{"compound": "strained GaIn₃As₄ with ε = −1.5%", "method": "GGA-PBEsol", "ΔE vs. binaries [meV per atom]": 13.2}
{"compound": "10 µm of 4H-SiC, doped to 2e15 cm⁻³", "method": "GGA-PBEsol", "ΔE vs. binaries [meV per atom]": 0.0}
{"compound": "5×10¹⁶ cm⁻³ doped, 10-µm-thick layer of 4H carbon", "method": "GGA-PBEsol", "ΔE vs. binaries [meV per atom]": 9.4}
{"compound": "Ga2AsSb at +2% strain", "method": "GGA-PBEsol", "ΔE vs. binaries [meV per atom]": 31.5}
{"compound": "strained Ga₂In₂As₃P with ε = −2%", "method": "GGA-PBEsol", "ΔE vs. binaries [meV per atom]": 36.4}
{"compound": "cubic (3C) BN layer with a thickness of 30 µm and a doping density of 2 × 10¹⁵ cm⁻³", "method": "GGA-PBEsol", "ΔE vs. binaries [meV per atom]": 0.0}
{"compound": "0.5 µm of Ga4AsP3, doped to 1e15 cm⁻³", "method": "GGA-PBEsol", "ΔE vs. binaries [meV per atom]": 6.5}
{"compound": "1.1-micron-thick AlAs with 1E15/cm³ doping", "method": "GGA-PBEsol", "ΔE vs. binaries [meV per atom]": 0.0}
{"compound": "cubic (3C) BP layer with a thickness of 6 µm and a doping density of 2 × 10¹⁵ cm⁻³", "method": "GGA-PBEsol", "ΔE vs. binaries [meV per atom]": 0.0}
{"compound": "10 µm zinc-blende Ga₃InN₄ layer doped at 1×10¹⁶ cm⁻³", "method": "GGA-PBEsol", "ΔE vs. binaries [meV per atom]": 49.4}
{"compound": "0.92 µm of Ga3InAsP3, doped to 1e15 cm⁻³", "method": "GGA-PBEsol", "ΔE vs. binaries [meV per atom]": 41.4}
{"compound": "AlGaIn2Sb4 at −1.2% strain", "method": "GGA-PBEsol", "ΔE vs. binaries [meV per atom]": 12.2}
{"compound": "strained InSb with ε = −2%", "method": "GGA-PBEsol", "ΔE vs. binaries [meV per atom]": 0.0}
{"compound": "1.4-micron-thick AlGa₃As₂P₂ with 1E15/cm³ doping", "method": "GGA-PBEsol", "ΔE vs. binaries [meV per atom]": 17.3}
{"compound": "GaSb at +1.45% strain", "method": "GGA-PBEsol", "ΔE vs. binaries [meV per atom]": 0.0}
{"compound": "cubic (3C) AlGa₃N₄ layer with a thickness of 10 µm and a doping density of 7 × 10¹⁵ cm⁻³", "method": "GGA-PBEsol", "ΔE vs. binaries [meV per atom]": 11.9}
{"compound": "strained GaIn₃Sb₄ with ε = −1.5%", "method": "GGA-PBEsol", "ΔE vs. binaries [meV per atom]": 10.3}
{"compound": "0.8 µm thick InP layer with a doping concentration of 1 × 10¹⁶ cm⁻³", "method": "GGA-PBEsol", "ΔE vs. binaries [meV per atom]": 0.0}